DFT (PBEsol) predicts that BaMgO2 in P4/nmm, tetragonal has a static dielectric constant κ of 22.0. r2SCAN meta-GGA gives CsK4CuO2Se in P4/mmm (+0.75% uniaxial strain along [001]) a static dielectric constant κ of 8.2.